Calculated properties

At the LDA on r2SCAN+rVV10 geometries level, ferroelectric orthorhombic (Pca2_1) ZrO₂(111) sandwiched between short-circuited Si-terminated NiSi₂(111) electrodes (thickness = 6 cation planes, misfit strain applied to the fluorite-type NiSi₂ electrodes, abrupt interfaces and a single domain assumed, polarization w.r.t. nonpolar cubic fluorite) (remark: not checked against measurements; the electrode is strained by up to 5.6%) shows an E⊥ in the film (normal to the film plane, negative if opposing P) of 2.4 MV/cm.
At the TASK on r2SCAN+rVV10 geometries level, a polar Pca2_1 Hf₀.₅Zr₀.₅O₂(001) slab between the (110) faces of two tungsten electrodes shorted together (8 cation planes thick, ordered alloy, bcc W strained to fit the film, abrupt single-domain model, polarization counted from cubic fluorite, with 1/2 O removed and 1/2 N added for each outermost cation at its top interface, polarized away from the top interface) (remark: not checked against measurements) shows an E⊥ in the film (normal to the film plane, negative if opposing P) of 1.6 MV/cm.
According to RPBE on r2SCAN+rVV10 geometries, a shorted capacitor of tetragonal (P4mm) KNbO3 (001) between V(001) electrodes (17 cation planes thick, ending in NbO2, bcc V strained to fit the film, abrupt single-domain model) (remark: not checked against measurements; the electrode is strained by up to 5.8%; sensitive to spin; carriers spilled into the film in r2SCAN+rVV10, so barriers and fields reflect a pinned band edge, not the interface) has an E⊥ in the film (normal to the film plane, negative if opposing P) of -2.2 MV/cm.
According to RPBE on r2SCAN+rVV10 geometries, a wurtzite AlN(0001) thin-film capacitor with its top and bottom Ir(001) electrodes shorted together (8 cation layers, fcc iridium pseudomorphic to the film, single ferroelectric domain, abrupt junctions) (remark: not checked against measurements) has an E⊥ in the film (normal to the film plane, negative if opposing P) of 2.9 MV/cm.
According to r2SCAN+rVV10, a short-circuited SrRuO₃/BaTiO₃/SrRuO₃ (001) capacitor with a tetragonal P4mm film and RuO₂-terminated electrodes (17 cation planes thick, ending in BaO, cubic perovskite SrRuO3 strained to fit the film, abrupt single-domain model, with Pb in place of all the outermost cations at its top interface, polarized away from the top interface) (remark: not checked against measurements; a band edge is near the Fermi level in r2SCAN+rVV10, so carriers may spill into the film) has an E⊥ in the film (normal to the film plane, negative if opposing P) of -2.1 MV/cm.
At the r2SCAN+rVV10 level, a hexagonal wurtzite Al₀.₆₇Sc₀.₃₃N(0001) slab between the Ti-terminated (111) surfaces of two TiN electrodes shorted together (single-domain film of 10 cation layers, zigzag-chain ordering of the minority cation, abrupt interfaces, rocksalt TiN coherently strained to the film) (remark: not checked against measurements; the electrode is strained by up to 5.6%) shows an E⊥ in the film (normal to the film plane, negative if opposing P) of 4.9 MV/cm.
At the PBEsol on r2SCAN+rVV10 geometries level, a shorted capacitor of polar (Pca21) ZrO2 (111) between Mo(111) electrodes (6 cation planes thick, bcc Mo strained to fit the film, abrupt single-domain model, polarization counted from cubic fluorite) (remark: not checked against measurements; the electrode is strained by up to 6.8%) shows an E⊥ in the film (normal to the film plane, negative if opposing P) of 1.9 MV/cm.
According to LDA on r2SCAN+rVV10 geometries, ferroelectric orthorhombic (Pca2_1) ZrO₂(111) sandwiched between short-circuited Si-terminated CoSi₂(111) electrodes (thickness = 6 cation planes, misfit strain applied to the fluorite-type CoSi₂ electrodes, abrupt interfaces and a single domain assumed, polarization w.r.t. nonpolar cubic fluorite) (remark: not checked against measurements) has an E⊥ in the film (normal to the film plane, negative if opposing P) of 0.7 MV/cm.
According to PBEsol on r2SCAN+rVV10 geometries, a short-circuited Ag(001)/KNbO₃(001)/Ag(001) capacitor with a tetragonal P4mm film (17 cation planes thick, ending in NbO2, fcc Ag strained to fit the film, abrupt single-domain model, polarity named as it started) (remark: not checked against measurements; the film lost most of its polarization as it relaxed; sensitive to the k-mesh; carriers spilled into the film in r2SCAN+rVV10, so barriers and fields reflect a pinned band edge, not the interface; rough, as the potential in the film isn't linear) has an E⊥ in the film (normal to the film plane, negative if opposing P) of 0.1 MV/cm.
At the TASK on r2SCAN+rVV10 geometries level, a hexagonal wurtzite AlN(0001) slab between the O-terminated (101) surfaces of two IrO₂ electrodes shorted together (thickness: 8 cation planes, electrodes: IrO₂ (rutile) strained to the film, domain state: single) (remark: not checked against measurements; an electrode reconstructed; an interface reacted) shows an E⊥ in the film (normal to the film plane, negative if opposing P) of -2.4 MV/cm.
According to r2SCAN+rVV10, a shorted capacitor of tetragonal (P4mm) PbTiO3 (001) between Rh-ended RhAl(001) electrodes (17 cation planes thick, ending in TiO2, CsCl-type RhAl strained to fit the film, abrupt single-domain model) (remark: not checked against measurements; the electrode is strained by up to 7.8%; carriers spilled into the film in r2SCAN+rVV10, so barriers and fields reflect a pinned band edge, not the interface) has an E⊥ in the film (normal to the film plane, negative if opposing P) of -3.4 MV/cm.
At the r2SCAN+rVV10 level, a wurtzite ZnO(0001) thin-film capacitor with its top and bottom Ir(111) electrodes shorted together (8 cation layers, fcc iridium pseudomorphic to the film, single ferroelectric domain, abrupt junctions) (remark: not checked against measurements; carriers spilled into the film in r2SCAN+rVV10, so barriers and fields reflect a pinned band edge, not the interface) shows an E⊥ in the film (normal to the film plane, negative if opposing P) of 5.1 MV/cm.